Simulation summary

Compound	Space group	System	Method	Remark	Work function [eV]
BaIrAs₂(001) surface	Cmcm, no. 63	4.5-Å-thick slab	HSE	doubtful	2.86